r2SCAN (VASP) gives Si on C's site at the double Shockley stacking fault (6,2) on (0001) in SiC (space group P63mc) (4H polytype, Zhdanov numbers counted towards the Si face, charge 0) (remark: not checked against measurements) a segregation energy (on the site nearest the fault plane, negative if bound, from the bulk's cubic site) of 0.029 eV and a segregation energy (on the lowest site near the fault, negative if bound, from the bulk's cubic site) of 0.021 eV. r2SCAN + T-matrix and Boltzmann transport gives a substitutional Ta impurity at the Sn site in rutile tin dioxide (direction-averaged, defect charge +1, carrier-phonon scattering not included) (remark: this method missed its lab check on dopants that give free carriers; the defect's scattering is probably a little low) a lattice thermal conductivity at 300 K (1e17 defects/cm³) of 47.1 W/(m K), a lattice thermal conductivity at 300 K (1e18 defects/cm³) of 47.0 W/(m K), a lattice thermal conductivity at 300 K (1e19 defects/cm³) of 45.5 W/(m K), a lattice thermal conductivity at 300 K (1e20 defects/cm³) of 37.1 W/(m K) and a lattice thermal conductivity at 300 K (1e21 defects/cm³) of 20.1 W/(m K). r2SCAN+rVV10 on rescaled r2SCAN geometries gives an interstitial Cl atom in tantalum nitride (space group P$\bar{6}$2m) (Cl pushes one N aside and takes its lattice position, HCl/H$_{2}$ atmosphere at 1 bar of each gas, barring compound formation) (remark: not checked against measurements; the small cell strains the interstitial, raising its energy) a log10 of the solubility in Cl atoms per host atom (100 °C) of -106.3, a log10 of the solubility in Cl atoms per host atom (400 °C) of -61.3 and a log10 of the solubility in Cl atoms per host atom (800 °C) of -40.3. r2SCAN+rVV10//rev-vdW-DF2 gives the reaction hfac* + HI* → Hhfac* + I* on Rh(111) (Hhfac: hexafluoroacetylacetone (enol), hfac: hexafluoroacetylacetonate) (remark: not checked against measurements; the slab's lower magnetic state isn't used) a reaction energy (each species adsorbed separately) of -2.13 eV. r2SCAN+rVV10 with HSE06 band edges gives a substitutional Fe impurity at the Cd site in wurtzite cadmium sulphide (at the chemical-potential limit giving the lowest formation energy, Δμ(Fe) = 0 eV, Δμ(Cd) = -0.5 eV (elemental references)) (remark: not checked against measurements) a formation energy with Fermi level at valence band top (charge +1) of -0.84 eV, a formation energy with Fermi level at valence band top (charge 0) of 0.33 eV, a formation energy with Fermi level at valence band top (charge -1) of 3.11 eV and a formation energy with Fermi level in mid gap of 0.27 eV. ωB97M-V//r2SCAN+rVV10 gives the reaction Al(CH3)2* + F* + Al(CH3)3(g) → Al(CH3)3* + AlF(CH3)2(g) at the added Al atom (originally bonded to 5 F) on α-AlF$_{3}$(01$\bar{1}$2) with one extra AlF$_{3}$ formula unit (surface unit cell of 1.92 nm²) (remark: not checked against measurements; a state may be metastable) a reaction energy of the ligand's uptake of 0.83 eV. r2SCAN-D4/SMD//B3LYP-D4 gives the formation of GeHF(OH)$_{2}$ and SiH$_{4}$ from HF and GeH(OH)$_{2}$(SiH$_{3}$) in aqueous solution (1 molar in pure water, molecules treated as undissociated, explicit solvent omitted) (remark: checked against only a few measurements; the continuum hydrates HF too weakly) a Gibbs energy of reaction at 25 °C of -70.3 kJ/mol. scalar-relativistic r2SCAN predicts that a free pair of neutral strontium and zirconium atoms (most stable electronic state found within the spin-unrestricted approach) has an expectation value of S² (2.2 Å apart) of 6.09, an expectation value of S² (2.4 Å apart) of 6.28 and an expectation value of S² (2.6 Å apart) of 6.43. r2SCAN ΔSCF gives an O atom (neighbours Ga at 1.83 Å (which has 4 O), Zn at 1.92 Å (4 O), Zn at 1.98 Å (3 O); 2.83 Å from the defect) at interstitial H (charge -1; as H on metal; nearest metals Zn at 1.6 Å, In at 2.0 Å, In at 2.4 Å, Zn at 2.8 Å and Ga at 3.7 Å) in amorphous In-Ga-Zn-O (In:Ga:Zn = 2:1:1) (remark: not checked against measurements; a learned potential made the glass; usually not the lowest form at this charge; includes a lasting rearrangement of the glass; without the cell's charged background, about 0.2 eV higher per unit of positive charge) a core-level O 1s binding-energy shift (relative to its element's mean in the defect-free film) of -0.36 eV. r2SCAN+rVV10 gives Sn(NMe2)4 adsorbed on Ir(111), with a quarter layer of O in fcc hollows (2×2) (0.98 intact molecules per nm²) (remark: not checked against measurements; partly dissociated, with a bond stretched by over 18%) an adsorption energy (negative if bound) of -3.60 eV. transition-state theory on optB88-vdW//r2SCAN+rVV10 gives the reaction H2 → H* + H* (with one H going to the surface's N) on bare tetragonal W2N(001), of the β-Mo2N type (1.46 nm² cell, gas at 10 Pa) (remark: r2SCAN+rVV10 missed its lab check on barriers; its electronic state is in doubt; the adsorbed molecule has a nearly broken bond; the slab has a lower form; with estimated vibrations) a log10 of the rate constant of the reaction from the adsorbed state in s⁻¹ (250 °C) of 1.0. PBE0-D3(BJ) gives the gas-phase reaction AgCl(SMe2) → AgCl + Me2S (remark: not checked against measurements) a bond dissociation enthalpy at 298 K of 131.4 kJ/mol and a reaction entropy at 298 K and 1 bar of 140 J/(mol K). r2SCAN+rVV10 gives cation-deficient wurtzite Al$_{0.75}$Sc$_{0.25}$N with 6.25% of cation sites vacant to compensate Zr on 18.8% of cation sites (0 GPa, Al$_{24}$Sc$_{12}$Zr$_{9}$N$_{48}$ quasirandom supercell, single configuration) (remark: this method missed its lab check) an electromechanical coupling kt² of 23.5 %. PBEsol on HSE06 geometries predicts that a complex of Au at a substitutional site and an interstitial F atom in silicon (charge +1, spin 1/2, about Cs symmetry, nucleus: Si with 3 Si at 2.34 Å and 1 Au at 2.46 Å, with the most spin) (remark: the isotropic part lacks core polarization) has an isotropic ²⁹Si hyperfine coupling a of -58.6 MHz and an axial ²⁹Si hyperfine coupling b (A∥ = a + 2b) of -26.0 MHz. optB88-vdW//r2SCAN+rVV10 gives the reaction RuCp2 → C10H9Ru* + H* (by C-H scission, with the H going to the surface's N; RuCp2 = bis(cyclopentadienyl)ruthenium) at a full inhibitor layer of aniline (bound by aniline → C6H6N* + ½ H2; 4.5 per nm²), less one molecule per cell, on pristine (100) surface of TiN (1.78 nm² surface unit cell) (remark: not checked against measurements) a transition-state energy (relative to the separated reactants) of 1.09 eV, an activation barrier (from the adsorbed state) of 2.60 eV, a shift of the transition-state energy by the inhibitor (inhibited less uninhibited surface, each at its best site) of 0.79 eV and a reaction energy (from the separated reactants to the adsorbed products) of 0.95 eV. ωB97M-V//ωB97X-D3(BJ) predicts that loss of O⁻ from gaseous NbOBr$_{3}$⁻ to give NbBr$_{3}$ (remark: not checked against measurements; unsure, as CCSD(T) disagrees) has a dissociation energy at 0 K of 8.35 eV. B2GP-PLYP-D3(BJ)//ωB97X-D3(BJ) predicts that the electron-impact fragmentation of InBr$_{2}$I gas into the cation InBrI⁺ and the atomic anion Br⁻ (remark: not checked against measurements) has a thermochemical threshold energy at 0 K of 7.42 eV. BEEF-vdW on rev-vdW-DF2 geometries predicts that an ordered monolayer of the phosphonic acid C11H23O3P (R-PO(OH)2 → RPO3H* + ½ H2, R = undec-10-enyl) on clean Mo(110) single-crystal surface (coverage 4.77 molecules nm⁻², 1 per surface cell) (remark: not checked against measurements) has a reaction energy per molecule (from the uncoated surface and the gas, negative if favourable) of -2.99 eV and a work function of the uncoated surface of 4.79 eV. rev-vdW-DF2 on r2SCAN+rVV10 geometries predicts that one K atom on free-standing pristine monolayer 1H-WS2 (remark: the same calculation in r2SCAN+rVV10 missed its lab check) has a binding energy (at its deepest site, against the free atom, positive if bound) of 1.18 eV and an energy relative to the free atom (at the transition state for passing through) of 10.14 eV. scalar-relativistic Hartree-Fock predicts that a free pair of neutral rubidium and cesium atoms (lowest state found, impact parameter b = 0, vs. E$_{cm}$) (remark: not checked against measurements) has a distance of closest approach (at 1 eV) of 3.179 Å, a distance of closest approach (at 3 eV) of 2.607 Å, a distance of closest approach (at 10 eV) of 2.119 Å, a distance of closest approach (at 30 eV) of 1.722 Å, a distance of closest approach (at 100 eV) of 1.310 Å and a distance of closest approach (at 300 eV) of 0.981 Å. r²SCAN predicts that an O atom (bonded to 2 In and 1 Ga; to 3 In and 1 Ga without the defect; 2.88 Å from the defect) at interstitial H (charge -1; as a hydroxyl; nearest metals Zn at 2.4 Å, Ga at 2.4 Å, Ga at 2.5 Å, Ga at 2.6 Å and In at 2.7 Å) in low-density non-crystalline InGaZnO$_{4}$ (mass density 5.53 g/cm³) (remark: not checked against measurements; a learned potential made the glass; metals trap two of the electrons, and in HSE06 such forms are almost never as stable as charge +1; includes a lasting rearrangement of the glass; without the cell's charged background, about 0.2 eV higher per unit of positive charge; with the core hole its sign may differ) has an initial-state O 1s binding-energy shift (relative to its element's mean in the defect-free film) of -0.13 eV and an initial-state O 1s binding-energy shift (relative to the same atom without the defect) of -0.23 eV. HSE06 + Boltzmann transport with a constant relaxation time gives Sc$_{5}$Si$_{3}$ (space group P6$_{3}$/mcm) (r2SCAN-relaxed structure) (remark: the same calculation in r2SCAN missed its lab check on Hall coefficients for a constant mean free path) an ordinary weak-field Hall coefficient at 295 K (negative if electron-like) (field along a) of -3.59 ×10⁻¹⁰ m³/C, an ordinary weak-field Hall coefficient at 295 K (negative if electron-like) (field along c) of -4.77 ×10⁻¹⁰ m³/C and an ordinary weak-field Hall coefficient at 295 K (negative if electron-like) (averaged over directions) of -3.98 ×10⁻¹⁰ m³/C. optB88-vdW//rev-vdW-DF2 predicts that *CF$_{2}$CCHC(CF$_{2}$)O → *CFCCHC(CF$_{2}$)O + *F on theta-CuAl$_{2}$(001) (Al-terminated) (remark: not checked against measurements) has a reaction energy (each species adsorbed separately) of -2.04 eV. GGA-PBEsol gives polar o-HfO$_{2}$ with 6.25% of the cations replaced by Lu and 1.56% of the O sites left vacant as compensation (0 GPa, one Hf$_{30}$Lu$_{2}$O$_{63}$ quasirandom supercell, spatially uniform +P to −P switching, tetragonal pathway) (remark: not checked against measurements; the tetragonal structure is distorted) a switching barrier of 61.9 meV per formula unit, an energy of the reversed state relative to the start, with the dopants left in place of 10.5 meV per formula unit and a spontaneous polarization (half the charge switched along c) of 50.1 μC/cm². PBEsol on r2SCAN+rVV10 geometries gives a vacancy of N at the 180° domain wall on (21-30) in wurtzite AlN (an IDB* with a kink every 2½ cells, whose step moves those kinks, charge +3, one defect per 123 Å² of wall) (remark: not checked against measurements) a barrier for the same area of wall without the defect of 1.397 eV. HSE gives a substitutional Au impurity at the Hf site in monoclinic hafnia (space group P2$_{1}$/c) (total magnetic moment 1 μB for q = +2 and 0 μB for q = +1) (remark: such energies were too low in their lab check) a vertical emission energy if radiative (electron capture at charge +2) of 4.28 eV. GGA-PBEsol predicts that the band of the rock of NH2 bonded to Mo (one mode per cell) at the reacting site after the step O-MoCl4* + NH3 → O-MoCl3(NH2)* + HCl (earlier: MoCl5 binds at O-H and loses Cl as HCl) on Q³ α-cristobalite SiO$_{2}$(101) surface (4.9 SiOH nm⁻²) (1.6 nm² supercell) (remark: such values missed their lab check in r2SCAN+rVV10; the product may have lower forms) has a harmonic wavenumber of 723 cm-1. r²SCAN gives antipolar orthorhombic (Pbca) Hf0.25Zr0.75O2 with uncompensated vacancies on 4.69% of the O sites (stress-free, one quasi-random Zr24Hf8O61 cell) (remark: not checked against measurements) an energy relative to the polar Pca21 phase of -15.2 meV per formula unit. ωB97M-V//ωB97X-D3(BJ) predicts that the gas-phase dissociative ionization e⁻ + Al(OMe) → Al⁺ + OCH3 + 2 e⁻ (remark: not checked against measurements) has a thermochemical threshold energy at 0 K of 10.73 eV. r²SCAN gives a substitutional Bi impurity at the Si site in sinoite (disilicon dinitride oxide) (charge +1, atom: N with 2 Si at 1.73 Å and 1 Bi at 2.03 Å, 2.0 Å from the defect) a Bader charge of N (ground state) of -1.87 e and a change in the Bader charge of N (from the perfect crystal) of 0.44 e. rev-vdW-DF2 gives Al(C$_{2}$H$_{5}$)$_{3}$ on Al/Ir-terminated IrAl(110) (remark: a bond is so stretched that an adsorbate may be little more than its pieces; some starts fell apart, so it may be short-lived) a shortest bond from adsorbate Al to surface Ir of 2.51 Å, a shortest bond from adsorbate Al to surface Al of 2.91 Å, a shortest bond from adsorbate C to surface Ir of 2.21 Å, a longest C-C bond length within the adsorbate of 1.54 Å and a longest Al-C bond length within the adsorbate of 2.03 Å. r2SCAN+rVV10 predicts that HfCl4 adsorbed on a full inhibitor layer of acetylacetone (enol) (bound by Hacac + OH* → C5H7O2* + H2O; 3.0 per nm²) on hydroxylated monoclinic ZrO2(-111), with 4.5 bridging OH per nm² (1.33 nm² cell) (remark: not checked against measurements; the adsorbed precursor has a lower state, perhaps behind a barrier) has a molecular adsorption energy (negative if bound) of -0.37 eV.